First-principles data

We ran r2SCAN on MgCd4O5 in I4/mmm (remark: has imaginary modes; without LO-TO splitting) and found that its top zone-centre optical mode is 573 cm-1.

We ran r2SCAN+rVV10 on Ba6Te3Se2S in C2/m, #12 (remark: without LO-TO splitting) and found that its top zone-centre optical mode is 170 cm-1.